Calculated properties

Formula & Symmetry & System & Theory & Remark & Result \\
\hline
monoclinic HfO2 & P21/c & F on O's site, on the O site with 3 Hf neighbours at a mean 2.08 Å, net spin 0 μB at charge +1 and 1 μB at charge 0 & DD-r2SCAN & such values missed their lab check & Franck-Condon photoionization energy for electron release from charge 0 1.65 eV \\
dissociative attachment process e + MoOF → F + MoO⁻ in the gas phase & - & - & ωB97M-V//ωB97X-D3(BJ) & not checked against measurements; a ground state's spin is unsure & 0 K thermochemical threshold energy 4.83 eV \\
an isolated pair of neutral He and Hg atoms & - & lowest electronic state found & scalar-relativistic r2SCAN & - & HOMO energy at 0.1 Å -4.07 eV; HOMO energy at 0.125 Å -4.04 eV; HOMO energy at 0.15 Å -4.01 eV; HOMO energy at 0.2 Å -3.98 eV; HOMO energy at 0.25 Å -3.95 eV; HOMO energy at 0.3 Å -3.88 eV \\
H$_{2}$* → 2 H* on N(CH$_{3}$)$_{2}$-precovered Mo(110) (2.7 N(CH$_{3}$)$_{2}$/nm²) & - & supercell area of 1.12 nm² & optB88-vdW//rev-vdW-DF2 & not checked against measurements; an adsorbed state may be short-lived & surface reaction energy ΔE, each adsorbate in its own cell -1.10 eV \\
magnesia (MgO) & Fm$\bar{3}$m, cubic & primary knock-on oxygen atom, single 35.7 eV recoil along [-0.38 0.53 1] in a 184-atom cell at 0 K, 6-fold Mg coordination, launched 33° from the vector to a bonded neighbour, initial line of flight passing 1.1 Å from the Mg atom 1.8 Å ahead & RPBE on r2SCAN geometries & not checked against measurements & max. PE over trajectory frames (perfect lattice taken as zero) 27.53 eV \\
amorphous InGaZnO$_{4}$ & - & Zn atom (bonded to 5 O; 2.71 Å from the defect) at interstitial H (charge -1; as H on metal; nearest metals Zn at 1.7 Å, Ga at 1.8 Å, Zn at 2.7 Å, Ga at 2.9 Å and Zn at 3.0 Å) & LAK on r2SCAN geometries & such values missed their lab check; a learned potential made the glass; usually not the lowest form at this charge; the sign means little, as η is near 1 & ⁶⁷Zn C_Q -19.0 MHz \\
cyclo[CH(O)CHCHCHCH]* + O* → cyclo[CCHCH(O)CHCH]* + OH* on Ru(10$\bar{1}$1) & - & - & RPBE//rev-vdW-DF2 & - & E$_{act}$ vs. separately adsorbed reactants 1.67 eV \\
gas-phase reaction YCp3 + HF → YCp2F + CpH & - & - & transition-state theory on PBE0-D3(BJ) & not checked against measurements; the reactants first form a complex; the barrier from the reactants' complex may be much higher; at the collision or kT/h limit & common logarithm of the pseudo-unimolecular rate constant in s⁻¹ at 200 °C with the co-reactant at 100 Pa 6.9 \\
gas-phase reaction Sn(NEt2)2 → Sn(NHEt)(NEt2) + C2H4 & - & - & transition-state theory on ωB97M-V//PBE0-D3(BJ) & not checked against measurements & log10 k$_{uni}$ (s⁻¹) in the high-pressure limit at 200 °C -15.2; log10 k$_{uni}$ (s⁻¹) in the high-pressure limit at 300 °C -10.2; log10 k$_{uni}$ (s⁻¹) in the high-pressure limit at 400 °C -6.7 \\
tungstenite (tungsten disulphide) & P6$_{3}$/mmc, hexagonal & boron dopant on a sulfur site, using elemental reference phases for the atomic chemical potentials & HSE06 & not checked against measurements & formation energy (E$_{F}$ = E$_{g}$/2) 3.54 eV; equilibrium charge state for a mid-gap Fermi level -1 e; defect formation energy at the valence band maximum (q = -1) 4.33 eV \\
the reaction Si3H8* → SiH3SiHSiH3* + H* on Si-terminated NiSi2(111) & - & - & r2SCAN+rVV10//rev-vdW-DF2 & the same calculation in rev-vdW-DF2 missed its lab check & activation energy from the adsorbed reactant 0.52 eV; transition-state energy referenced to the vapor-phase reactant 0.01 eV \\
nickel monoaluminide (NiAl) & Pm$\bar{3}$m, cubic & Al_Ni antisite paired with an Ni interstitial, minimum-energy arrangement from the configurations searched & r2SCAN + dilute-defect thermodynamics with r2SCAN vibrations & not checked against measurements & log10 c$_{eq}$ (per lattice site) at 400 °C, stoichiometric composition -36.5; lg c$_{d}$ at thermal equilibrium, 400 °C, +0.2 at.% Al off stoichiometry, c$_{d}$ per lattice site -33.4; lg c$_{d}$ at thermal equilibrium, 400 °C, +0.2 at.% Ni off stoichiometry, c$_{d}$ per lattice site -38.0 \\
gas-phase reaction Hf(OMe)4(OH2) → Hf(OMe)4 + H2O & - & - & ωB97M-V//PBE0-D3(BJ) & not checked against measurements & bond dissociation energy at 298 K (as an enthalpy) 45.0 kJ mol⁻¹; reaction Gibbs energy, Δ$_{r}$G, at T = 298 K and p = 1 bar 5 kJ mol⁻¹; reaction Gibbs energy, Δ$_{r}$G, at T = 500 K and p = 1 bar -21 kJ mol⁻¹; reaction Gibbs energy, Δ$_{r}$G, at T = 700 K and p = 1 bar -45 kJ mol⁻¹ \\
anatase (titania) & - & fluorine at an interstitial site & r2SCAN & - & shortest F–Ti bond length, q = -1 2.05 angstrom \\
α-quartz silicon dioxide & - & nitrogen dopant on an oxygen site complexed with an arsenic dopant on a silicon site, charge +1, spin 1/2, about C1 symmetry, nucleus: O with 1 Si at 1.67 Å and 1 As at 1.68 Å, 2.75 Å from the atom with the most spin & PBEsol on HSE06 geometries & - & ¹⁷O isotropic hyperfine coupling constant -7.59 MHz; anisotropic part b of the ¹⁷O hyperfine interaction (A∥ = a$_{iso}$ + 2b) -6.79 MHz; nuclear quadrupole coupling constant of ¹⁷O -8.13 MHz; Voronoi spin population of the atom 0.037 electrons \\
O vacancy near the interface of orthorhombic Hf$_{0.5}$Zr$_{0.5}$O$_{2}$(100) on amorphous SiO$_{2}$ & - & d = 5.7 Å from interface 2 into the orthorhombic Hf$_{0.5}$Zr$_{0.5}$O$_{2}$ layer, nearest neighbours 2 Hf, 1 Zr & HSE06 & one site in one model; this method missed its lab check & Fermi contact coupling of 177Hf at the atom carrying the most spin, charge state +1 155.5 MHz \\
substitutional N on the O site in amorphous Ga-Zn-O (Ga:Zn = 1:5) & - & site: O, original bonds: O–Zn 1.88 Å, O–Zn 1.90 Å, O–Ga 1.98 Å & HSE06 & a learned potential made the glass; not checked against measurements, and a related check on crystals missed; a single hole may be bound too weakly; one site in one model; includes a lasting rearrangement of the glass & (+1/0) defect level below the bottom of the conduction band 0.47 eV; (0/-1) defect level below the bottom of the conduction band 0.75 eV; (+1/0) defect level above the top of the valence band 2.10 eV; (0/-1) defect level above the top of the valence band 1.81 eV \\
acetylacetone (enol) adsorbed on Si(100)-(2×1), with one Cl on each dimer atom & - & non-dissociative adsorption, θ = 0.85 nm⁻² & HSE06-D3//r2SCAN+rVV10 & not checked against measurements & energy of adsorption, negative when adsorption is favorable -0.41 eV \\
one H2 molecule on free-standing graphene with a six-atom hole (one ring) & - & physisorbed & r2SCAN+rVV10 & the molecule can also react with the sheet & vertical distance from the center of mass (COM) to the sheet's midplane 2.30 angstrom; in-plane separation between the molecular center of mass (COM) and the center of the defect 0.55 angstrom; acute angle between the molecule's axis and the sheet's normal 8 degrees; Bader charge q of the molecule -0.01 e; distance between the closest pair of molecule H and sheet C atoms 3.09 angstrom; H-H bond length in the molecule 0.744 Å \\
Os$_{3}$Sn$_{7}$ intermetallic & Im$\bar{3}$m, cubic & relaxed using the r2SCAN functional & r2SCAN & - & ballistic-limit conductance per cross-sectional area, current crossing the (001) plane 0.311 ×10¹⁵ S/m²; ballistic-limit conductance per cross-sectional area, current crossing the (110) plane 0.312 ×10¹⁵ S/m²; ballistic-limit conductance per cross-sectional area, current crossing the (111) plane 0.318 ×10¹⁵ S/m² \\
wurtzite AlN co-doped with Zn (12.5% of cation sites) and W (4.17% of cation sites) & - & σ = 0, single SQS configuration, Al$_{40}$Zn$_{6}$W$_{2}$N$_{48}$ & LDA & - & κ$_{⊥}$ (static, perpendicular to c, fixed strain) 9.35; ε$_{∥}$(0) for E ∥ c at fixed strain 11.75 \\
substitutional N on the O site in amorphous In-Zn-O (In:Zn = 5:1) & - & O site, originally CN = 3 with r(O–In) = 2.06, 2.13, 2.24 Å, E$_{C}$ − E$_{F}$ = 0, w.r.t. ½N$_{2}$ and ½O$_{2}$ & HSE06 (relaxed in HSE06) & a learned potential made the glass; not checked against measurements, and a related check on crystals missed; one site in one model & formation energy of the defect in the 0 charge state 4.40 eV; formation energy of the defect in the -1 charge state 4.50 eV \\
amorphous In-Zn mixed oxide with a molar In-to-Zn ratio of 1:5 & - & O atom (bonded to 4 Zn at 1.98 to 2.06 Å), defect-free, melt-quenched sample 1 & HSE06 on r2SCAN geometries & such values missed their lab check; a learned potential made the glass & NQCC C_Q for ¹⁷O -2.48 MHz \\
reaction SiC* → C* + Si* on Al-terminated Al$_{3}$Ta(110) & - & - & r2SCAN+rVV10//rev-vdW-DF2 & not checked against measurements & surface reaction energy ΔE, each adsorbate in its own cell 1.32 eV \\